Simulation summary

Task: estimate the LAK on r2SCAN geometries result for Pb-substituted 3C-SiC (F-43m) at a doping level of 3.0×10²¹ atoms/cm³ (6.25% of Si lattice positions) (non-SOC calculation, ordered array of neutral impurities, host at its undoped r2SCAN lattice constants) (remark: not checked against measurements).
Answer: mean energy of the Pb s level in the conduction band (above the valence band edge) 4.78 eV, bottom of the Pb s level in the conduction band (above the valence band edge) 4.25 eV, top of the Pb s level in the conduction band (above the valence band edge) 5.23 eV, filling of the Pb s level in the conduction band 0.0 % and share on Pb of the Pb s level in the conduction band 33 %

Task: estimate the r2SCAN + T-matrix and Boltzmann transport result for the point defect Na<sub>i</sub> in β-Si<sub>3</sub>N<sub>4</sub> (P6<sub>3</sub>/m) (q = +1, defect density 1×10²⁰ cm⁻³, without phonon-carrier scattering, orientational average) (remark: this method missed its lab check on dopants that give free carriers; the defect's scattering is probably a little low; this method makes the pure crystal's conductivity far too high; rough, as an atom is too loosely held to be harmonic).
Answer: κ<sub>L</sub> (300 K, massless defect, IFC perturbation only) 146 W/m·K

Task: estimate the DD-PBE0 on HSE06 geometries result for the C<sub>Al</sub>–Zr<sub>Al</sub> complex in alpha-Al<sub>2</sub>O<sub>3</sub> (charge -1, spin 1/2, about C1 symmetry, nucleus: O with 1 C at 1.28 Å and 3 Al at 1.90 to 2.23 Å, 1.28 Å from the atom with the most spin) (remark: this charge is never the stable one; the sign means little, as η is near 1).
Answer: C<sub>Q</sub>(¹⁷O) -4.25 MHz

Q: What does transition-state theory on r2SCAN+rVV10 give for a single Al adatom on Ag(111) under 1.5% of biaxial tension (remark: not checked against measurements; the prefactor is assumed, and may be tenfold off)?
A: The exchange frequency per pathway with a surface atom at 25 °C is 110 s⁻¹, the exchange frequency per pathway with a surface atom at 100 °C is 13000 s⁻¹, the exchange frequency per pathway with a surface atom at 250 °C is 3.2e+06 s⁻¹ and the exchange frequency per pathway with a surface atom at 400 °C is 6.6e+07 s⁻¹.

Q: What does r2SCAN ΔSCF on r2SCAN+rVV10 geometries give for an N atom (bonded to 2 C and Hf; one of 2 alike) of intact adsorbed HfCp(NMe2)3 on bare, unpassivated (110) GaAs (at a coverage of 0.74/nm²) (remark: not checked against measurements)?
A: The N 1s CLS referenced to N bonded to 2 C and Hf in free CpHf(NMe2)3, average of 3 like atoms is 0.27 eV, the ΔBE_initial(N 1s) vs. N bonded to 2 C and Hf in gas-phase HfCp(NMe2)3, 3-atom mean is 1.44 eV and the final-state (screening) part of the N 1s shift relative to N bonded to 2 C and Hf in gaseous HfCp(NMe2)3, a mean over 3 such atoms is -1.17 eV.

Q: What does LAK on r2SCAN geometries give for an H atom (of a hydroxyl; nearest O at 0.969 and 1.99 Å; its O has Ga at 1.96 Å (which has 5 O), Zn at 2.06 Å (3 O)) at interstitial H (charge -1; as a hydroxyl; nearest metals Zn at 2.5 Å, Ga at 2.5 Å, Ga at 2.6 Å, Zn at 2.9 Å and Ga at 3.1 Å) in a-In–Ga–Zn–O with cation ratio In:Ga:Zn = 1:2:1 (remark: such values missed their lab check, which had only other elements; a learned potential made the glass; it may ionize in a larger cell; metals trap two of the electrons, and in HSE06 such forms are almost never as stable as charge +1; includes a lasting rearrangement of the glass)?
A: The C_Q(²H) is 0.282 MHz and the quadrupolar asymmetry parameter η<sub>Q</sub> is 0.02.

Q: What does LAK on r2SCAN geometries give for an In atom (bonded to 5 O at 2.07 to 2.24 Å) in amorphous In-Zn oxide (In:Zn = 5:1) (defect-free, quenched sample 6) (remark: such values missed their lab check, which had only other elements; a learned potential made the glass)?
A: The ¹¹⁵In NMR quadrupolar coupling parameter C_Q is 318 MHz.

Q: What does binary-encounter-Bethe (BEB) theory on G0W0 levels//ωB97X-D3(BJ) give for gaseous CF3OCF3 (name: bis(trifluoromethyl) ether) (remark: not checked against measurements)?
A: The Maxwellian electron-impact ionization rate coefficient at T<sub>e</sub> = 2 eV is 1.5e-17 m³/s, the Maxwellian electron-impact ionization rate coefficient at T<sub>e</sub> = 3 eV is 3e-16 m³/s, the Maxwellian electron-impact ionization rate coefficient at T<sub>e</sub> = 5 eV is 4.1e-15 m³/s and the Maxwellian electron-impact ionization rate coefficient at T<sub>e</sub> = 10 eV is 3.8e-14 m³/s.

Task: estimate the harmonic transition-state theory on RPBE//rev-vdW-DF2 result for the reaction Ir(Me-amd)(CO)2* → Ir(CO)2* + Me-amd* on Ir(111) precovered with 7.4 Si per nm² (1.61 nm² cell, Me-amd: N,N'-dimethylacetamidinate) (remark: the surface itself rearranges; the barrier may be far too high, as the path may not begin at the reactant's lowest pose; the path may rise further; only an estimate, as no saddle converged; may be too fast, as any rise to the separated fragments isn't counted).
Answer: log10(k<sub>f</sub>/s⁻¹) at 200 °C 1.2, log10(k<sub>f</sub>/s⁻¹) at 300 °C 3.3 and log10(k<sub>f</sub>/s⁻¹) at 400 °C 4.9

Task: estimate the r2SCAN ΔSCF on r2SCAN+rVV10 geometries result for a C atom (in C4H10Ga; bonded to 3 H and C; one of 2 alike) of reacted GaEt3 (split into C4H10Ga (on O) and C2H5 (on Zn)) on hydroxylated (0001) surface of wurtzite ZnO with 5.6 bridging OH groups per nm² (at a coverage of 0.92/nm²) (remark: not checked against measurements; the slab has an unscreened polarization field; other products may be lower).
Answer: C 1s BE shift from TEGa vapor (reference atom: C bonded to 3 H and C) -2.38 eV, initial-state part of the C 1s shift (relative to C bonded to 3 H and C in gaseous GaEt3) -1.52 eV and final-state (screening) part of the C 1s shift relative to C bonded to 3 H and C in gaseous GaEt3 -0.86 eV

Task: estimate the r2SCAN+rVV10//rev-vdW-DF2 result for dissociation of adsorbed Al(CH<sub>3</sub>CH(CH<sub>2</sub>)CH<sub>3</sub>)(CH<sub>3</sub>) into adsorbed Al(CH<sub>3</sub>) and adsorbed CH<sub>3</sub>CH(CH<sub>2</sub>)CH<sub>3</sub> on Al-terminated D023-ZrAl<sub>3</sub>(110) (remark: this method puts whole depositions too far uphill).
Answer: ΔE<sub>rxn</sub> (species adsorbed separately) -0.15 eV

Q: What does BEEF-vdW on rescaled rev-vdW-DF2 geometries give for carbon in-diffusion at the ferromagnetic cobalt(0001) surface (C at 2.1 at./nm², from its strongest binding site on the surface to its strongest within 2.15 Å below it) (remark: the same calculation in rev-vdW-DF2 missed its lab check)?
A: The ZPE-uncorrected overall barrier is 1.12 eV.

Q: What does r2SCAN+rVV10 give for a single Nb adatom on monolayer WSe2 (remark: this method missed its lab check on metal adatoms; one such structure, met by chance)?
A: The E<sub>ad</sub> from the free atom, after surface incorporation or rearrangement is -3.751 eV.

Task: estimate the PW6B95-D3(BJ)//ωB97X-D3(BJ) result for the RuOF<sub>3</sub>I···AlFI<sub>2</sub> product complex formed by gas-phase ligand exchange between RuOF<sub>4</sub> and AlI<sub>3</sub> (spin-zero state) (remark: not checked against measurements).
Answer: 298 K enthalpy referenced to the isolated reactants -223.9 kJ/mol

Q: What does HSE06 give for the point defect Be<sub>i</sub> in Si (charge +1, spin 1/2, about D3d symmetry, nucleus: Si with 4 Si at 2.35 to 2.36 Å, 3.56 Å from the atom with the most spin, mean of 6 alike)?
A: The spin-up minus spin-down electron count in the atom's Voronoi cell is 0.022 electrons, the s-projected spin magnetization within the atom's PAW sphere is 0.003 electrons, the p contribution to the site's PAW-sphere spin magnetisation is 0.004 electrons and the d-projected spin magnetization within the atom's PAW sphere is 0.002 electrons.

Q: What does r2SCAN molecular dynamics give for the recoil ejection of MoCl5 from the surface of one-layer MoS<sub>2</sub> bearing 8.6 added Cl atoms per nm² (one run with MoCl<sub>5</sub> recoiling as a unit at an initial 1.24 eV along the outward normal, bound to the surface by 1 Mo–S bond, its Mo starting 1.66 Å below the uppermost atom, 1.40 nm² supercell at 0 K)?
A: The vertical displacement of MoCl<sub>5</sub> at 58.47 fs is 0.510 angstrom, the vertical displacement of MoCl<sub>5</sub> at 139.15 fs is 1.01 angstrom, the vertical displacement of MoCl<sub>5</sub> at 253.81 fs is 1.51 angstrom, the vertical displacement of MoCl<sub>5</sub> at 385.46 fs is 2.01 angstrom, the vertical displacement of MoCl<sub>5</sub> at 529.84 fs is 2.50 angstrom and the vertical displacement of MoCl<sub>5</sub> at 665.73 fs is 3.00 angstrom.